Relaxed structures from a DFT study of Al(N(CH3)2)3 adsorbed on Al-terminated RuAl(100) precovered with 1.9 Me-amd per nm²

They can include metastable forms and reference structures, such as a clean host or a free molecule. Learned potentials proposed many of the starting structures, and made any amorphous part.

A slab (Al73C18H45N9Ru54), relaxed in rev-vdW-DF2 with the first 72 atoms held:
199
Lattice="12.6974 0 0 0 12.6974 0 0 0 30" pbc="T T F"
Al 0 0 6
Al 4.233 0 6
Al 8.465 0 6
Al 2.116 2.116 6
Al 6.349 2.116 6
Al 10.581 2.116 6
Al 0 4.233 6
Al 4.233 4.233 6
Al 8.465 4.233 6
Al 2.116 6.349 6
Al 6.349 6.349 6
Al 10.581 6.349 6
Al 0 8.465 6
Al 4.233 8.465 6
Al 8.465 8.465 6
Al 2.116 10.581 6
Al 6.349 10.581 6
Al 10.581 10.581 6
Ru 2.116 0 7.496
Ru 6.349 0 7.496
Ru 10.581 0 7.496
Ru 0 2.116 7.496
Ru 4.233 2.116 7.496
Ru 8.465 2.116 7.496
Ru 2.116 4.233 7.496
Ru 6.349 4.233 7.496
Ru 10.581 4.233 7.496
Ru 0 6.349 7.496
Ru 4.233 6.349 7.496
Ru 8.465 6.349 7.496
Ru 2.116 8.465 7.496
Ru 6.349 8.465 7.496
Ru 10.581 8.465 7.496
Ru 0 10.581 7.496
Ru 4.233 10.581 7.496
Ru 8.465 10.581 7.496
Al 0 0 8.993
Al 4.233 0 8.993
Al 8.465 0 8.993
Al 2.116 2.116 8.993
Al 6.349 2.116 8.993
Al 10.581 2.116 8.993
Al 0 4.233 8.993
Al 4.233 4.233 8.993
Al 8.465 4.233 8.993
Al 2.116 6.349 8.993
Al 6.349 6.349 8.993
Al 10.581 6.349 8.993
Al 0 8.465 8.993
Al 4.233 8.465 8.993
Al 8.465 8.465 8.993
Al 2.116 10.581 8.993
Al 6.349 10.581 8.993
Al 10.581 10.581 8.993
Ru 2.116 0 10.489
Ru 6.349 0 10.489
Ru 10.581 0 10.489
Ru 0 2.116 10.489
Ru 4.233 2.116 10.489
Ru 8.465 2.116 10.489
Ru 2.116 4.233 10.489
Ru 6.349 4.233 10.489
Ru 10.581 4.233 10.489
Ru 0 6.349 10.489
Ru 4.233 6.349 10.489
Ru 8.465 6.349 10.489
Ru 2.116 8.465 10.489
Ru 6.349 8.465 10.489
Ru 10.581 8.465 10.489
Ru 0 10.581 10.489
Ru 4.233 10.581 10.489
Ru 8.465 10.581 10.489
Al 10.587 2.11 11.947
Al 8.46 4.232 11.943
Al 6.366 6.343 11.932
Al 4.236 8.491 11.933
Al 8.479 8.472 11.947
Al 12.681 8.454 11.944
Al 2.139 10.589 11.948
Al 4.251 0.015 12.029
Al 12.69 0.021 11.958
Al 2.12 2.125 11.967
Al 6.327 2.086 11.98
Al 0.011 4.231 11.981
Al 4.214 4.214 11.971
Al 2.104 6.329 11.957
Al 10.599 6.351 11.975
Al 6.359 10.627 12.013
Al 10.569 10.561 11.971
Al 8.433 12.679 11.978
Ru 4.233 6.343 13.449
Ru 2.058 0.003 13.524
Ru 8.441 2.097 13.466
Ru 12.682 2.128 13.55
Ru 6.317 4.25 13.514
Ru 10.6 4.235 13.496
Ru 0.014 6.328 13.544
Ru 8.499 6.335 13.507
Ru 2.12 8.438 13.453
Ru 10.585 8.445 13.548
Ru 6.356 8.466 13.464
Ru 8.486 10.575 13.549
Ru 12.687 10.598 13.473
Ru 10.595 12.666 13.5
Ru 4.231 2.143 13.563
Ru 2.109 4.263 13.559
Ru 4.263 10.611 13.57
Ru 6.316 12.671 14.035
Al 2.096 2.149 14.732
Al 10.555 2.12 14.72
Al 8.472 4.212 14.712
Al 6.353 6.375 14.708
Al 4.223 8.446 14.687
Al 8.474 8.442 14.727
Al 0.023 8.466 14.693
Al 2.094 10.541 14.7
Al 6.347 2.233 14.806
Al 8.588 12.691 14.793
Al 10.621 6.294 14.941
Al 2.161 6.354 14.904
Al 10.65 10.556 14.945
Al 12.641 12.672 14.93
Al 4.003 0.037 14.961
Al 4.195 4.325 14.959
Al 12.683 4.273 14.974
Al 6.401 10.385 14.978
Al 6.078 12.496 16.643
N 2.549 6.458 16.837
H 0.382 1.773 16.936
N 12.522 4.56 16.948
N 4.299 4.891 16.895
N 10.587 5.892 16.893
H 10.575 8.543 16.934
N 11.101 10.554 16.888
N 12.267 12.573 16.87
N 4.122 0.04 16.989
H 8.455 1.731 16.993
H 8.764 6.916 16.98
N 6.431 10.543 16.999
H 4.415 2.13 17.142
H 5.894 3.543 17.132
H 1.755 3.777 17.148
H 0.718 7.427 17.072
H 3.334 10.772 17.131
H 4.621 9.437 17.187
H 8.48 11.132 17.151
H 2.737 1.601 17.39
C 3.58 5.875 17.466
H 8.158 9.413 17.47
C 11.688 11.568 17.537
H 2.188 12.06 17.538
C 12.621 1.061 17.632
C 3.798 1.344 17.583
C 11.494 5.164 17.565
C 9.399 6.308 17.64
C 1.682 7.354 17.602
C 10.882 9.322 17.643
C 7.762 10.438 17.611
C 3.245 11.746 17.627
C 5.428 4.377 17.676
H 2.088 8.381 17.688
H 6.084 8.577 17.702
C 5.585 9.567 17.698
C 0.918 4.076 17.797
H 6.227 5.131 17.817
N 6.897 0.739 18.012
C 8.126 1.493 18.018
H 8.783 5.444 17.957
H 11.732 1.563 18.063
H 11.806 8.97 18.138
H 0.639 3.214 18.42
H 10.097 9.411 18.413
H 0.638 0.86 18.45
H 8.96 0.947 18.523
H 1.295 4.86 18.471
H 9.636 6.905 18.536
H 8.016 2.463 18.559
H 1.463 6.979 18.616
H 3.951 1.341 18.679
H 5.125 4.002 18.668
H 5.394 9.859 18.749
H 7.719 10.646 18.698
H 3.479 11.618 18.703
C 3.975 6.356 18.847
H 5.066 6.449 18.925
C 11.709 11.606 19.049
C 11.313 5.014 19.062
H 3.54 7.333 19.081
H 10.313 4.605 19.276
C 6.466 0.475 19.369
H 0.046 11.566 19.43
H 5.569 12.532 19.389
H 11.274 12.552 19.406
H 12.05 4.348 19.515
H 11.144 10.788 19.501
H 3.658 5.643 19.627
H 11.372 5.99 19.57
H 6.222 1.41 19.922
H 7.253 12.654 19.965

A slab (Al73C18H45N9Ru54), relaxed in rev-vdW-DF2 with the first 72 atoms held:
199
Lattice="12.6974 0 0 0 12.6974 0 0 0 30" pbc="T T F"
Al 0 0 6
Al 4.233 0 6
Al 8.465 0 6
Al 2.116 2.116 6
Al 6.349 2.116 6
Al 10.581 2.116 6
Al 0 4.233 6
Al 4.233 4.233 6
Al 8.465 4.233 6
Al 2.116 6.349 6
Al 6.349 6.349 6
Al 10.581 6.349 6
Al 0 8.465 6
Al 4.233 8.465 6
Al 8.465 8.465 6
Al 2.116 10.581 6
Al 6.349 10.581 6
Al 10.581 10.581 6
Ru 2.116 0 7.496
Ru 6.349 0 7.496
Ru 10.581 0 7.496
Ru 0 2.116 7.496
Ru 4.233 2.116 7.496
Ru 8.465 2.116 7.496
Ru 2.116 4.233 7.496
Ru 6.349 4.233 7.496
Ru 10.581 4.233 7.496
Ru 0 6.349 7.496
Ru 4.233 6.349 7.496
Ru 8.465 6.349 7.496
Ru 2.116 8.465 7.496
Ru 6.349 8.465 7.496
Ru 10.581 8.465 7.496
Ru 0 10.581 7.496
Ru 4.233 10.581 7.496
Ru 8.465 10.581 7.496
Al 0 0 8.993
Al 4.233 0 8.993
Al 8.465 0 8.993
Al 2.116 2.116 8.993
Al 6.349 2.116 8.993
Al 10.581 2.116 8.993
Al 0 4.233 8.993
Al 4.233 4.233 8.993
Al 8.465 4.233 8.993
Al 2.116 6.349 8.993
Al 6.349 6.349 8.993
Al 10.581 6.349 8.993
Al 0 8.465 8.993
Al 4.233 8.465 8.993
Al 8.465 8.465 8.993
Al 2.116 10.581 8.993
Al 6.349 10.581 8.993
Al 10.581 10.581 8.993
Ru 2.116 0 10.489
Ru 6.349 0 10.489
Ru 10.581 0 10.489
Ru 0 2.116 10.489
Ru 4.233 2.116 10.489
Ru 8.465 2.116 10.489
Ru 2.116 4.233 10.489
Ru 6.349 4.233 10.489
Ru 10.581 4.233 10.489
Ru 0 6.349 10.489
Ru 4.233 6.349 10.489
Ru 8.465 6.349 10.489
Ru 2.116 8.465 10.489
Ru 6.349 8.465 10.489
Ru 10.581 8.465 10.489
Ru 0 10.581 10.489
Ru 4.233 10.581 10.489
Ru 8.465 10.581 10.489
Al 2.124 2.112 11.943
Al 10.579 2.116 11.943
Al 0 4.217 11.939
Al 8.46 4.242 11.948
Al 2.126 6.346 11.925
Al 4.242 8.488 11.948
Al 2.123 10.596 11.949
Al 4.254 0.014 12.023
Al 6.331 2.087 11.98
Al 4.236 4.225 11.953
Al 6.375 6.347 11.963
Al 10.56 6.367 11.975
Al 8.473 8.463 11.971
Al 12.677 8.48 11.957
Al 6.361 10.602 12.025
Al 10.579 10.57 11.98
Al 8.435 12.677 11.981
Al 12.689 12.68 11.961
Ru 12.69 6.352 13.446
Ru 2.062 0.01 13.515
Ru 4.228 2.144 13.542
Ru 8.446 2.098 13.466
Ru 12.682 2.087 13.501
Ru 2.147 4.241 13.489
Ru 6.321 4.26 13.504
Ru 10.582 4.258 13.51
Ru 4.26 6.343 13.482
Ru 6.353 8.416 13.529
Ru 2.088 8.468 13.454
Ru 12.68 10.569 13.547
Ru 10.6 12.67 13.508
Ru 8.483 6.335 13.575
Ru 10.611 8.477 13.562
Ru 4.254 10.617 13.557
Ru 8.486 10.577 13.551
Ru 6.318 12.681 14.024
Al 2.095 2.14 14.715
Al 10.562 2.123 14.711
Al 0.021 4.236 14.691
Al 8.453 4.205 14.723
Al 2.113 6.367 14.676
Al 4.192 8.45 14.697
Al 8.497 8.453 14.748
Al 2.104 10.57 14.702
Al 6.343 2.251 14.797
Al 8.588 12.693 14.805
Al 4.235 4.307 14.946
Al 10.655 6.38 14.94
Al 0.006 8.411 14.907
Al 4.011 0.062 14.96
Al 6.341 6.309 14.956
Al 6.368 10.38 14.953
Al 10.646 10.585 14.999
Al 12.654 12.668 14.955
Al 6.098 12.487 16.631
N 0.116 7.976 16.836
N 12.276 0.028 16.906
H 0.423 1.938 16.901
N 4.211 4.787 16.884
N 6.217 5.997 16.912
N 11.173 6.296 16.875
N 4.163 0.127 16.98
H 8.227 2.001 16.991
H 2.277 3.994 16.965
H 8.194 6.653 17.035
N 6.297 10.531 16.968
N 10.99 10.76 16.971
H 4.694 2.187 17.149
H 9.726 4.799 17.085
H 4.376 9.629 17.068
H 1.172 9.755 17.081
H 10.142 8.863 17.228
H 3.168 10.961 17.171
H 8.355 10.96 17.199
H 2.972 1.825 17.414
H 7.92 9.241 17.389
C 5.173 5.448 17.548
C 12.175 6.975 17.46
H 5.716 8.577 17.541
C 12.666 1.245 17.624
C 4.001 1.454 17.585
C 2.976 4.527 17.625
C 10.578 5.205 17.649
C 1.059 8.789 17.601
C 5.338 9.613 17.597
C 7.592 10.278 17.595
C 11.584 11.798 17.586
H 2.2 12.365 17.635
C 7.375 6.387 17.719
H 2.065 8.332 17.671
C 3.217 11.936 17.668
H 11.275 4.36 17.806
C 10.53 9.683 17.849
H 2.476 5.467 17.928
N 7.004 0.621 18.013
C 7.938 1.719 18.016
H 11.796 1.768 18.062
H 0.706 1.062 18.425
H 7.728 5.558 18.355
H 7.186 7.263 18.366
H 7.519 2.631 18.509
H 3.131 3.918 18.532
H 11.349 9.274 18.458
H 9.744 10.003 18.548
H 8.875 1.471 18.569
H 10.207 5.537 18.634
H 0.709 9.018 18.622
H 4.174 1.416 18.678
H 5.161 9.864 18.661
H 7.539 10.406 18.694
H 3.494 11.777 18.73
H 12.673 5.472 18.928
C 12.6 6.566 18.855
C 5.037 5.586 19.05
H 0.873 6.986 19.134
C 11.445 11.899 19.091
H 4.1 6.11 19.295
C 6.656 0.249 19.367
H 10.38 11.9 19.375
H 5.917 12.128 19.381
H 11.909 0.097 19.507
H 4.986 4.597 19.533
H 5.86 6.145 19.501
H 11.86 6.888 19.608
H 11.903 11.025 19.579
H 6.219 1.1 19.938
H 7.542 12.604 19.95

A slab (Al73C18H45N9Ru54), relaxed in rev-vdW-DF2 with the first 72 atoms held:
199
Lattice="12.6974 0 0 0 12.6974 0 0 0 30" pbc="T T F"
Al 0 0 6
Al 4.233 0 6
Al 8.465 0 6
Al 2.116 2.116 6
Al 6.349 2.116 6
Al 10.581 2.116 6
Al 0 4.233 6
Al 4.233 4.233 6
Al 8.465 4.233 6
Al 2.116 6.349 6
Al 6.349 6.349 6
Al 10.581 6.349 6
Al 0 8.465 6
Al 4.233 8.465 6
Al 8.465 8.465 6
Al 2.116 10.581 6
Al 6.349 10.581 6
Al 10.581 10.581 6
Ru 2.116 0 7.496
Ru 6.349 0 7.496
Ru 10.581 0 7.496
Ru 0 2.116 7.496
Ru 4.233 2.116 7.496
Ru 8.465 2.116 7.496
Ru 2.116 4.233 7.496
Ru 6.349 4.233 7.496
Ru 10.581 4.233 7.496
Ru 0 6.349 7.496
Ru 4.233 6.349 7.496
Ru 8.465 6.349 7.496
Ru 2.116 8.465 7.496
Ru 6.349 8.465 7.496
Ru 10.581 8.465 7.496
Ru 0 10.581 7.496
Ru 4.233 10.581 7.496
Ru 8.465 10.581 7.496
Al 0 0 8.993
Al 4.233 0 8.993
Al 8.465 0 8.993
Al 2.116 2.116 8.993
Al 6.349 2.116 8.993
Al 10.581 2.116 8.993
Al 0 4.233 8.993
Al 4.233 4.233 8.993
Al 8.465 4.233 8.993
Al 2.116 6.349 8.993
Al 6.349 6.349 8.993
Al 10.581 6.349 8.993
Al 0 8.465 8.993
Al 4.233 8.465 8.993
Al 8.465 8.465 8.993
Al 2.116 10.581 8.993
Al 6.349 10.581 8.993
Al 10.581 10.581 8.993
Ru 2.116 0 10.489
Ru 6.349 0 10.489
Ru 10.581 0 10.489
Ru 0 2.116 10.489
Ru 4.233 2.116 10.489
Ru 8.465 2.116 10.489
Ru 2.116 4.233 10.489
Ru 6.349 4.233 10.489
Ru 10.581 4.233 10.489
Ru 0 6.349 10.489
Ru 4.233 6.349 10.489
Ru 8.465 6.349 10.489
Ru 2.116 8.465 10.489
Ru 6.349 8.465 10.489
Ru 10.581 8.465 10.489
Ru 0 10.581 10.489
Ru 4.233 10.581 10.489
Ru 8.465 10.581 10.489
Al 0.003 0.008 11.935
Al 8.471 0.011 11.929
Al 6.357 2.129 11.94
Al 10.57 6.345 11.944
Al 10.591 10.586 11.929
Al 4.229 12.668 11.935
Al 2.091 2.132 11.955
Al 10.593 2.117 11.957
Al 0.011 4.221 11.951
Al 4.248 4.272 11.994
Al 8.454 4.256 11.976
Al 2.145 6.376 12.014
Al 6.324 6.36 11.994
Al 4.205 8.441 12.049
Al 8.438 8.438 11.965
Al 0.025 8.465 11.969
Al 2.146 10.55 11.989
Al 6.333 10.561 11.956
Ru 4.219 2.112 13.438
Ru 8.465 10.57 13.439
Ru 2.119 0.042 13.487
Ru 10.587 0.029 13.491
Ru 8.481 2.141 13.496
Ru 2.143 4.214 13.53
Ru 10.567 4.205 13.486
Ru 0.025 6.356 13.468
Ru 10.529 8.472 13.493
Ru 0.011 10.574 13.469
Ru 6.352 12.668 13.464
Ru 12.692 2.105 13.558
Ru 6.367 4.232 13.555
Ru 8.465 6.358 13.583
Ru 6.356 8.502 13.573
Ru 4.28 10.556 13.572
Ru 4.182 6.341 13.666
Ru 2.11 8.435 14.036
Al 4.242 0.017 14.708
Al 6.349 2.08 14.686
Al 12.675 4.223 14.71
Al 10.609 6.319 14.692
Al 10.57 10.611 14.703
Al 0.001 12.68 14.715
Al 8.469 12.695 14.674
Al 6.343 6.363 14.757
Al 12.533 8.481 14.778
Al 2.142 10.717 14.766
Al 2.143 2.15 14.911
Al 10.548 2.131 14.934
Al 4.256 4.123 14.943
Al 8.437 8.531 14.95
Al 8.521 4.209 14.961
Al 2.031 6.133 15.029
Al 6.455 10.613 14.951
Al 4.384 8.501 15.063
Al 2.102 8.29 16.643
N 2.439 2.176 16.848
N 4.402 3.438 16.833
N 10.191 2.127 16.883
N 8.886 4.078 16.924
H 12.276 6.882 16.94
N 8.568 9.032 16.881
N 7.047 10.826 16.868
H 0.49 10.908 16.896
H 11.156 0.272 16.972
H 6.09 4.628 16.982
N 1.655 6.395 17.047
H 5.7 12.422 16.998
H 0.48 1.543 17.086
H 8.132 6.021 17.071
H 9.953 7.481 17.055
N 4.037 8.543 17.079
H 3.583 10.627 17.215
H 12.624 5.159 17.26
H 4.989 6.662 17.271
C 3.554 2.608 17.452
C 0.259 6.2 17.469
C 8.004 10.101 17.471
H 7.303 0.127 17.625
C 9.521 3.077 17.553
C 5.563 3.883 17.591
H 3.495 5.513 17.602
C 9.631 8.358 17.63
C 6.548 12.015 17.57
C 10.638 0.965 17.651
C 1.41 1.552 17.672
C 8.494 5.227 17.742
H 6.295 3.076 17.79
C 4.923 7.62 17.804
H 10.529 8.989 17.766
C 4.093 9.836 17.79
H 1.643 0.508 17.947
H 2.062 4.53 17.942
C 2.461 5.559 17.942
H 5.946 8.042 17.856
N 1.098 9.18 17.94
H 5.139 10.131 17.921
C 0.586 10.524 17.926
H 9.791 0.402 18.084
H 9.349 5.635 18.307
H 12.271 10.59 18.391
H 11.327 1.225 18.473
H 7.688 5.005 18.462
H 1.234 11.227 18.502
H 1.211 2.122 18.598
H 5.288 4.347 18.557
H 0.145 6.377 18.554
H 9.297 8.008 18.622
H 6.187 11.802 18.59
H 4.574 7.429 18.837
H 3.615 9.765 18.784
C 8.517 10.494 18.841
H 9.613 10.591 18.824
C 3.865 2.147 18.859
H 4.938 1.932 18.963
H 2.442 5.929 18.986
H 3.31 1.24 19.121
C 9.497 2.988 19.066
H 8.1 11.434 19.205
C 1.148 8.715 19.313
H 9.114 2.006 19.381
H 1.65 7.742 19.398
H 10.515 3.076 19.478
H 8.874 3.755 19.53
H 3.619 2.924 19.603
H 8.282 9.711 19.581
H 0.132 8.612 19.756
H 1.7 9.427 19.97

A slab (Al73C18H45N9Ru54), relaxed in rev-vdW-DF2 with the first 72 atoms held:
199
Lattice="12.6974 0 0 0 12.6974 0 0 0 30" pbc="T T F"
Al 0 0 6
Al 4.233 0 6
Al 8.465 0 6
Al 2.116 2.116 6
Al 6.349 2.116 6
Al 10.581 2.116 6
Al 0 4.233 6
Al 4.233 4.233 6
Al 8.465 4.233 6
Al 2.116 6.349 6
Al 6.349 6.349 6
Al 10.581 6.349 6
Al 0 8.465 6
Al 4.233 8.465 6
Al 8.465 8.465 6
Al 2.116 10.581 6
Al 6.349 10.581 6
Al 10.581 10.581 6
Ru 2.116 0 7.496
Ru 6.349 0 7.496
Ru 10.581 0 7.496
Ru 0 2.116 7.496
Ru 4.233 2.116 7.496
Ru 8.465 2.116 7.496
Ru 2.116 4.233 7.496
Ru 6.349 4.233 7.496
Ru 10.581 4.233 7.496
Ru 0 6.349 7.496
Ru 4.233 6.349 7.496
Ru 8.465 6.349 7.496
Ru 2.116 8.465 7.496
Ru 6.349 8.465 7.496
Ru 10.581 8.465 7.496
Ru 0 10.581 7.496
Ru 4.233 10.581 7.496
Ru 8.465 10.581 7.496
Al 0 0 8.993
Al 4.233 0 8.993
Al 8.465 0 8.993
Al 2.116 2.116 8.993
Al 6.349 2.116 8.993
Al 10.581 2.116 8.993
Al 0 4.233 8.993
Al 4.233 4.233 8.993
Al 8.465 4.233 8.993
Al 2.116 6.349 8.993
Al 6.349 6.349 8.993
Al 10.581 6.349 8.993
Al 0 8.465 8.993
Al 4.233 8.465 8.993
Al 8.465 8.465 8.993
Al 2.116 10.581 8.993
Al 6.349 10.581 8.993
Al 10.581 10.581 8.993
Ru 2.116 0 10.489
Ru 6.349 0 10.489
Ru 10.581 0 10.489
Ru 0 2.116 10.489
Ru 4.233 2.116 10.489
Ru 8.465 2.116 10.489
Ru 2.116 4.233 10.489
Ru 6.349 4.233 10.489
Ru 10.581 4.233 10.489
Ru 0 6.349 10.489
Ru 4.233 6.349 10.489
Ru 8.465 6.349 10.489
Ru 2.116 8.465 10.489
Ru 6.349 8.465 10.489
Ru 10.581 8.465 10.489
Ru 0 10.581 10.489
Ru 4.233 10.581 10.489
Ru 8.465 10.581 10.489
Al 2.117 2.122 11.948
Al 8.465 8.468 11.947
Al 4.243 -0.001 11.954
Al 8.463 0.002 11.956
Al 6.357 2.104 11.966
Al 10.581 2.127 11.976
Al 4.225 4.238 11.961
Al 8.47 4.224 11.953
Al 12.692 4.23 11.969
Al 6.35 6.347 11.952
Al 10.59 6.347 11.963
Al 2.115 6.357 11.961
Al 0.017 8.455 11.985
Al 4.217 8.465 11.973
Al 2.113 10.567 11.958
Al 6.345 10.587 11.962
Al 10.579 10.596 11.965
Al 12.687 12.686 11.957
Ru 2.117 0.001 13.484
Ru 10.582 0.033 13.546
Ru 4.234 2.115 13.535
Ru 8.495 2.115 13.541
Ru 12.685 2.123 13.515
Ru 2.088 4.225 13.525
Ru 6.345 4.229 13.521
Ru 10.598 4.254 13.536
Ru 8.495 6.349 13.503
Ru 12.677 6.326 13.529
Ru 4.241 6.375 13.535
Ru 6.336 8.481 13.499
Ru 10.594 8.459 13.494
Ru 4.246 10.566 13.516
Ru 8.431 10.58 13.524
Ru 2.118 8.468 13.578
Ru 12.696 10.55 13.553
Ru 6.343 12.668 13.557
Al 8.481 4.237 14.737
Al 2.098 6.342 14.728
Al 6.378 6.37 14.738
Al 8.467 8.46 14.73
Al 10.558 10.577 14.747
Al 8.468 12.69 14.749
Al 0.006 -0.001 14.75
Al 2.094 2.11 14.756
Al 6.369 2.102 14.766
Al 4.211 4.253 14.758
Al 2.138 10.594 14.754
Al 4.218 12.675 14.766
Al 12.663 4.207 14.945
Al 10.611 6.38 14.931
Al 12.668 8.397 14.941
Al 4.261 8.498 14.946
Al 10.627 2.183 14.955
Al 6.306 10.536 14.954
N 10.816 2.373 16.914
N 12.521 3.99 16.901
N 10.656 6.689 16.881
N 12.38 8.282 16.891
N 4.599 8.539 16.895
N 6.178 10.276 16.905
H 9.061 1.257 17.069
H 9.481 4.979 17.114
H 1.03 5.683 17.067
H 2.987 7.234 17.129
H 1.416 9.425 17.149
H 7.164 12.095 17.163
C 11.395 7.612 17.512
C 5.527 9.277 17.524
C 11.714 3.14 17.555
H 1.31 12.248 17.59
C 9.885 1.585 17.722
C 0.695 4.847 17.701
C 9.711 5.903 17.671
C 3.913 7.5 17.663
C 0.504 9.168 17.712
C 7.002 11.163 17.727
H 8.752 6.429 17.843
H 4.507 6.571 17.755
H 12.693 10.12 17.953
H 7.999 10.739 17.956
H 10.347 0.675 18.149
H 1.598 4.319 18.063
H 9.429 2.169 18.54
H 1.355 1.003 18.616
H 0.178 5.295 18.567
H 10.124 5.596 18.645
H 3.421 11.387 18.615
C 1.025 12.641 18.591
H 3.623 7.834 18.669
H 0.826 8.688 18.652
H 6.509 11.44 18.674
H 12.623 12.622 18.653
C 11.091 7.959 18.955
C 5.893 8.944 18.957
C 11.831 3.051 19.061
H 5.794 7.868 19.145
H 11.183 9.044 19.106
H 10.076 7.667 19.241
H 6.929 9.23 19.172
H 11.421 2.115 19.443
H 0.184 3.114 19.374
H 3.485 0.192 19.571
H 11.293 3.878 19.555
C 3.076 11.858 19.561
H 11.794 7.477 19.656
H 5.247 9.468 19.68
N 1.626 11.866 19.664
H 2.757 9.062 20.101
H 3.528 11.314 20.404
H 10.369 0.18 20.628
Al 0.686 10.909 20.848
H 2.127 7.612 20.924
H 9.804 10.447 21.01
H 12.016 0.729 21.062
C 2.452 8.664 21.079
C 11.216 0.022 21.328
N 11.705 11.355 21.289
H 3.352 8.628 21.728
H 11.071 9.377 21.666
N 1.4 9.476 21.652
C 10.684 10.405 21.686
H 10.852 0.294 22.34
H 10.31 10.608 22.712
H 0.575 7.953 22.892
C 0.98 8.985 22.952
H 0.2 9.629 23.381
H 1.826 8.959 23.667
